With PBEsol ΔSCF on r2SCAN+rVV10 geometries, we obtain for a C atom (in a molecule with no bond to the surface; bonded to H and 2 C; one of 3 alike) of intact adsorbed pyridine on α-cristobalite SiO2(101) with OSiMe3 and OH coverages of 2.4 and 2.4 nm⁻² (coverage 0.61 per nm²) (remark: not checked against measurements; one of several forms of this termination) a core-level C 1s binding-energy shift (relative to C bonded to H and 2 C in gaseous pyridine, 1.39 and 1.39 Å from its heavy neighbours) of -0.28 eV.
Calculations on the reaction Si-O + HF → Si-F + H-O of one molecule with one Si-O bond in a-SiOCN (11 at.% H, Si40O40N18C10H14 supercell) (at one 1.63 Å bond picked for a low transition state, with the attacked Si bonded to 4 O, and the leaving O to 2 Si at an angle of 144° to the bond) with r2SCAN+rVV10 (remark: the glass is a bond-switching model) yield a ZPE correction to the energy of the reactant complex (relative to the isolated molecule and pristine glass) of 0.07 eV, a ZPE correction to the barrier measured from the separated reactants (free gas and empty glass) of -0.01 eV and a ZPE-corrected minus uncorrected reaction energy (both measured from the free gas and the empty glass) of 0.11 eV.
Calculations on wurtzite GaN with Zr on 6.25% of the cation sites and compensating vacancies on 2.08% of the cation sites (stress-free, one quasi-random Ga44Zr3N48 cell, uniform polarization reversal through the layered hexagonal structure) with DFT-LDA (remark: the same calculation in r2SCAN+rVV10 missed its lab check; real films switch at far lower fields) yield a forward-switching intrinsic E_c, from the steepest gradient of the energy–polarization path of 31.6 MV/cm and an intrinsic E_c from the steepest slope of the path (backward) of 31.6 MV/cm.
With RPBE, we obtain for an O vacancy in the near-interface region of amorphous Al2O3 on (001)-oriented bixbyite In2O3 (7.2 Å into the bixbyite In2O3 from interface 2, total charge 0, reaction: the O vacancy + H2 → 2 H on its cations) (remark: one path at one site in one model; an end point may not be fully relaxed; not checked against measurements) an apparent reaction barrier measured from the isolated neutral site and gaseous H2 of 2.25 eV and an energy of the final state with respect to the neutral site plus free H2 of 1.15 eV.
Calculations on cyclic CH2CH2CH2CH2CHCH adsorbed on Al-terminated RuAl(100) with rev-vdW-DF2 yield an adsorption-induced change in zero-point energy of -0.05 eV, a net Bader charge of the adsorbate of -1.47 e, a Δφ on adsorption at 1.07 nm² per adsorbate of 0.37 eV and a highest-frequency harmonic mode of the adsorbate of 2957 cm-1.
Calculations on an O atom (bonded to 1 In, 1 Ga and 1 Zn at 1.84 to 2.03 Å) in amorphous In-Ga-Zn oxide (In:Ga:Zn = 2:1:1) (defect-free, quenched sample 3) with r2SCAN meta-GGA (remark: such values missed their lab check; a learned potential made the glass) yield a C_Q (e²qQ/h) of ¹⁷O of 3.73 MHz and a quadrupolar asymmetry parameter η_Q of 0.49.
Calculations on O vacancy in amorphous Ga–Zn–O with a cation ratio Ga:Zn of 1:5 (150-atom sample no. 1, Fermi level at the conduction band minimum, against ½O2) with DD-PBE0 (remark: a learned potential made the glass; not checked against measurements) yield a formation energy at the most stable site in charge state 0 of 3.12 eV.
Calculations on the aqueous cleavage of the Ge-Si bond of Ge(OSiH3)2(SiH3)-SiH3 (a cluster model of SiGe under its native oxide) by water (3 further explicit waters, in pure water, direct path with no adduct) with ωB97M-V/C-PCM//B3LYP-D4 (remark: this method missed its lab check; ωB97M-V's barriers for Ge and SiGe are far above those from measured etch rates) yield a maximum Gibbs energy rise from the reactants or any minimum to a later transition state at 25 °C of 171.1 kJ/mol and a log10 of the Eyring rate constant per bond (s⁻¹) in pure water at 25 °C of -17.2.
With ωB97X-D3(BJ), we obtain for the pre-reaction complex of the gas-phase insertion NbI5 + SiCl2 → Nb(SiCl2I)I4 (singlet) an entropy difference ΔS vs. free reactants (298 K, 1 bar) of -171.9 J/(mol K), a r_Nb–Cl (extra reactant–reactant bond) of 2.59 angstrom, a Nb-Cl Mayer bond order (extra bond between the reactants) of 0.59 and a Hirshfeld fragment charge (first reactant) of 0.13 e.
Calculations on a full inhibitor layer of bis(dimethylamino)dimethylsilane (bound by SiMe2(NMe2)2 → SiC4H12N* + C2H6N*) on bare W(110) (1.48 nm² cell, 1.3 molecules per nm²) with r2SCAN+rVV10 yield a mean Si-W bond length to the surface of 2.73 angstrom, a mean N-W bond length to the surface of 2.28 angstrom, an average Bader partial charge of the largest surface-bound fragment of a molecule of -0.38 e and a Δμ per cell vs. the uninhibited surface (positive for positive end outward) of 1.54 e Å.
With GGA-PBEsol, we obtain for w-Al0.67Sc0.33N with mutually compensating cation and nitrogen vacancies (2.08% and 2.08% of the respective sublattices) (stress-free, one quasi-random Al31Sc16N47 cell, single domain) a piezoelectric charge constant d33 of 39.2 pm/V, a piezoelectric charge constant d31 of -13.2 pm/V, a piezoelectric charge constant d15 of -2.3 pm/V and an effective piezoelectric coefficient d33,f of a clamped film along c of 18.36 pm/V.
With r2SCAN+rVV10//rev-vdW-DF2, we obtain for Rh(C2H5) adsorbed on Al/Rh-terminated RhAl(110) (remark: the same calculation in rev-vdW-DF2 missed its lab check) a formation energy referenced to solid Rh and gas-phase CH4 and H2 of 1.92 eV.